{"formula": "single Si adatom on clean TaC(100)", "xc": "r2SCAN+rVV10", "adatom–C bond length (shortest) at the most stable site [Å]": 1.86, "adatom z coordinate at its ground-state site, with the clean surface's topmost atom at z = 0 [Å]": 1.70, "atoms-in-molecules (AIM) charge at the lowest-energy site [e]": 0.28, "abs(m_s) of the adatom from Hirshfeld partitioning, lowest-energy adsorption site [μB]": 0.00}
{"formula": "single Pt adatom on clean TiC(100)", "xc": "r2SCAN+rVV10", "adatom–C bond length (shortest) at the most stable site [Å]": 1.91, "adatom z coordinate at its ground-state site, with the clean surface's topmost atom at z = 0 [Å]": 1.82, "atoms-in-molecules (AIM) charge at the lowest-energy site [e]": -0.42, "abs(m_s) of the adatom from Hirshfeld partitioning, lowest-energy adsorption site [μB]": 0.00}